{"formula": "hexagonal GdCo3Ga2", "sg": "P6/mmm", "xc": "r²SCAN", "states at the Fermi level per eV per atom of its element (Gd 5d)": 0.36, "states at the Fermi level per eV per atom of its element (Gd 4f)": 0.029, "states at the Fermi level per eV per atom of its element (Co 3d)": 0.84, "states at the Fermi level per eV per atom of its element (Ga 4s)": 0.020, "states at the Fermi level per eV per atom of its element (Ga 4p)": 0.29}
{"formula": "trigonal Y3BiS2", "sg": "P-3m1", "xc": "r²SCAN", "states at the Fermi level per eV per atom of its element (Y 4d)": 0.56, "states at the Fermi level per eV per atom of its element (Bi 6s)": 0.005, "states at the Fermi level per eV per atom of its element (Bi 6p)": 0.11, "states at the Fermi level per eV per atom of its element (S 3p)": 0.058}
{"formula": "rhombohedral AuSnS2", "sg": "R-3m", "xc": "r2SCAN+rVV10", "states at the Fermi level per eV per atom of its element (Au 5d)": 0.094, "states at the Fermi level per eV per atom of its element (Sn 5s)": 0.52, "states at the Fermi level per eV per atom of its element (Sn 5p)": 0.020, "states at the Fermi level per eV per atom of its element (S 3p)": 0.45}
{"formula": "monoclinic Pd8InSn2", "sg": "C2/m", "xc": "r²SCAN", "states at the Fermi level per eV per atom of its element (Pd 4d)": 0.32, "states at the Fermi level per eV per atom of its element (In 5s)": 0.099, "states at the Fermi level per eV per atom of its element (In 5p)": 0.37, "states at the Fermi level per eV per atom of its element (Sn 5s)": 0.13, "states at the Fermi level per eV per atom of its element (Sn 5p)": 0.41}
{"formula": "rhombohedral AgTeSe", "sg": "R3m", "xc": "r2SCAN+rVV10", "states at the Fermi level per eV per atom of its element (Ag 4d)": 0.15, "states at the Fermi level per eV per atom of its element (Te 5s)": 0.011, "states at the Fermi level per eV per atom of its element (Te 5p)": 0.74, "states at the Fermi level per eV per atom of its element (Se 4p)": 0.41}
{"formula": "tetragonal PdSn5As4", "sg": "I4/mmm", "xc": "r²SCAN", "states at the Fermi level per eV per atom of its element (Pd 4d)": 0.20, "states at the Fermi level per eV per atom of its element (Sn 5s)": 0.14, "states at the Fermi level per eV per atom of its element (Sn 5p)": 0.30, "states at the Fermi level per eV per atom of its element (As 4s)": 0.034, "states at the Fermi level per eV per atom of its element (As 4p)": 0.38}
{"formula": "hexagonal BaMgGa", "sg": "P-62m", "xc": "r²SCAN", "states at the Fermi level per eV per atom of its element (Ba 5d)": 0.41, "states at the Fermi level per eV per atom of its element (Ga 4s)": 0.013, "states at the Fermi level per eV per atom of its element (Ga 4p)": 0.72}
{"formula": "tetragonal NiIr3", "sg": "I4/mmm", "xc": "r²SCAN", "states at the Fermi level per eV per atom of its element (Ni 3d)": 0.75, "states at the Fermi level per eV per atom of its element (Ir 5d)": 0.84}
{"formula": "tetragonal Sc4HfAl3", "sg": "P4/mmm", "xc": "r²SCAN", "states at the Fermi level per eV per atom of its element (Sc 3d)": 0.65, "states at the Fermi level per eV per atom of its element (Hf 5d)": 1.02, "states at the Fermi level per eV per atom of its element (Al 3p)": 0.18}
{"formula": "Mg8IrGa2", "sg": "C2/m", "xc": "r²SCAN", "states at the Fermi level per eV per atom of its element (Ir 5d)": 0.24, "states at the Fermi level per eV per atom of its element (Ga 4s)": 0.037, "states at the Fermi level per eV per atom of its element (Ga 4p)": 0.71}
{"formula": "Sc5PdGa2", "sg": "I4/mcm", "xc": "r²SCAN", "states at the Fermi level per eV per atom of its element (Sc 3d)": 0.86, "states at the Fermi level per eV per atom of its element (Pd 4d)": 0.11, "states at the Fermi level per eV per atom of its element (Ga 4s)": 0.012, "states at the Fermi level per eV per atom of its element (Ga 4p)": 0.15}
{"formula": "tetragonal Ti2Ni2IrPdAl2", "sg": "P-4m2", "xc": "r²SCAN", "states at the Fermi level per eV per atom of its element (Ti 3d)": 0.93, "states at the Fermi level per eV per atom of its element (Ni 3d)": 0.90, "states at the Fermi level per eV per atom of its element (Ir 5d)": 0.48, "states at the Fermi level per eV per atom of its element (Pd 4d)": 0.31, "states at the Fermi level per eV per atom of its element (Al 3p)": 0.29}
{"formula": "monoclinic Mg4Pt2In3", "sg": "C2/m", "xc": "r²SCAN", "states at the Fermi level per eV per atom of its element (Pt 5d)": 0.15, "states at the Fermi level per eV per atom of its element (In 5s)": 0.053, "states at the Fermi level per eV per atom of its element (In 5p)": 0.41}
{"formula": "Hg", "sg": "P6/mmm", "xc": "r²SCAN", "states at the Fermi level per eV per atom of its element (Hg 5d)": 0.002}
{"formula": "tetragonal SrCaZn2Bi4", "sg": "I4mm", "xc": "r2SCAN+rVV10", "states at the Fermi level per eV per atom of its element (Sr 4d)": 0.17, "states at the Fermi level per eV per atom of its element (Ca 3d)": 0.16, "states at the Fermi level per eV per atom of its element (Zn 3d)": 0.002, "states at the Fermi level per eV per atom of its element (Bi 6s)": 0.009, "states at the Fermi level per eV per atom of its element (Bi 6p)": 0.21}
{"formula": "tetragonal Ag9Al2Sn", "sg": "P4/mmm", "xc": "r²SCAN", "states at the Fermi level per eV per atom of its element (Ag 4d)": 0.054, "states at the Fermi level per eV per atom of its element (Al 3p)": 0.57, "states at the Fermi level per eV per atom of its element (Sn 5s)": 0.12, "states at the Fermi level per eV per atom of its element (Sn 5p)": 0.59}
{"formula": "tetragonal Y4Bi3Te", "sg": "I4/mmm", "xc": "r2SCAN+rVV10", "states at the Fermi level per eV per atom of its element (Y 4d)": 0.41, "states at the Fermi level per eV per atom of its element (Bi 6s)": 0.002, "states at the Fermi level per eV per atom of its element (Bi 6p)": 0.074, "states at the Fermi level per eV per atom of its element (Te 5s)": 0.002, "states at the Fermi level per eV per atom of its element (Te 5p)": 0.046}
{"formula": "cubic CrRhZnGa", "sg": "F-43m", "xc": "r²SCAN", "states at the Fermi level per eV per atom of its element (Cr 3d)": 0.49, "states at the Fermi level per eV per atom of its element (Rh 4d)": 0.37, "states at the Fermi level per eV per atom of its element (Zn 3d)": 0.011, "states at the Fermi level per eV per atom of its element (Ga 4s)": 0.029, "states at the Fermi level per eV per atom of its element (Ga 4p)": 0.20}
{"formula": "cubic VMnRuZn", "sg": "F-43m", "xc": "r²SCAN", "states at the Fermi level per eV per atom of its element (V 3d)": 0.67, "states at the Fermi level per eV per atom of its element (Mn 3d)": 1.01, "states at the Fermi level per eV per atom of its element (Ru 4d)": 0.70, "states at the Fermi level per eV per atom of its element (Zn 3d)": 0.021}
{"formula": "tetragonal Sc5Pd4Ga", "sg": "P4/mmm", "xc": "r²SCAN", "states at the Fermi level per eV per atom of its element (Sc 3d)": 0.70, "states at the Fermi level per eV per atom of its element (Pd 4d)": 0.20, "states at the Fermi level per eV per atom of its element (Ga 4s)": 0.026, "states at the Fermi level per eV per atom of its element (Ga 4p)": 0.24}
{"formula": "orthorhombic Ir2PdAl8", "sg": "Immm", "xc": "r²SCAN", "states at the Fermi level per eV per atom of its element (Ir 5d)": 0.20, "states at the Fermi level per eV per atom of its element (Pd 4d)": 0.16, "states at the Fermi level per eV per atom of its element (Al 3p)": 0.17}
{"formula": "VZn2Al8", "sg": "C2/m", "xc": "r²SCAN", "states at the Fermi level per eV per atom of its element (V 3d)": 1.06, "states at the Fermi level per eV per atom of its element (Zn 3d)": 0.015, "states at the Fermi level per eV per atom of its element (Al 3p)": 0.23}
{"formula": "rhombohedral Y2ZnSe", "sg": "R-3m", "xc": "r²SCAN", "states at the Fermi level per eV per atom of its element (Y 4d)": 0.78, "states at the Fermi level per eV per atom of its element (Zn 3d)": 0.013, "states at the Fermi level per eV per atom of its element (Se 4p)": 0.088}
{"formula": "rhombohedral V2Te3", "sg": "R-3c", "xc": "r²SCAN", "states at the Fermi level per eV per atom of its element (V 3d)": 1.22, "states at the Fermi level per eV per atom of its element (Te 5s)": 0.013, "states at the Fermi level per eV per atom of its element (Te 5p)": 0.38}